Crystal & Symmetry & Theory & Result \\
\hline
Ba2GaTaO6 & #166 & HSE06 hybrid DFT & calculated least direct gap 5.33 eV; calculated band gap with spin-orbit coupling 5.30 eV; calculated least direct gap with spin-orbit coupling 5.30 eV \\
Pd3Au3Al2 & #189 & r2SCAN meta-GGA & interband ε2 (3 eV) 10; interband ε2 (5 eV) 5.7 \\
Cs3V4O8(TeO3)2Cl & #58 & r2SCAN+U & mean electron effective mass 9.20 m_e \\
BaCuScS3 & #63 & r2SCAN meta-GGA & shear modulus 39.1 GPa; Young's modulus 97.7 GPa; Poisson ratio 0.25; density 4.43 g/cm³; hydrostatic bulk modulus 64.8 GPa; universal anisotropy index 0.39 \\